DFT results

[DFT-r2SCAN] YMg4Ca (P-6m2, No. 187), +0.8% biaxial strain in the (0001) plane: density of states within about 0.4 eV of the Fermi level = 0.720 states/eV per atom
[PBE+U] HgMnHfF7 (Cmcm): formation energy = -3.18 eV/atom
[AM05] hcp Hf (P63/mmc) (remark: without LO-TO splitting): highest zone-center phonon frequency = 103 cm-1
[DFT-r2SCAN] ScInAlN3 (P3m1), P3m1 order with 25% unlike pairs: formation energy = -1.07 eV/atom
[DFT-PBEsol] SiO2 (C222_1, No. 20): computed band gap = 5.59 eV; vs lab value: SiO2 (amorphous, fused silica): band gap 9.0 eV (298 K)
[MACE-MPA-0+D3(BJ) (machine-learned potential)] Mo4S7Se (P3m1, No. 156): elastic constant C44 = 10.43 GPa, Poisson's ratio (Hill average) = 0.275
[DFT-PBE] θ-TaN, +3.6% uniaxial strain along [0001], other dimensions held (remark: without LO-TO splitting): highest zone-center phonon frequency = 471 cm-1
[DFT-r2SCAN] HgTe (I-4m2, No. 119): density of states within about 0.2 eV of the Fermi level = 0.361 states/eV per atom, mean Fermi velocity = 11.72 10⁵ m/s
[DFT-r2SCAN] CoIr3O6 (Cmmm, No. 65): net magnetic moment = 0.26 μB/atom
[DFT-PBEsol] CoRuMo2 (P3m1, No. 156): net magnetic moment = 0.19 μB/atom
[PW91] CdFe4P4S (I4/mmm): computed band gap = 0.00 eV
[DFT-PBE] TiNiAl2 (Fm-3m), at 4.5 GPa: volume = 13.7 Å³/atom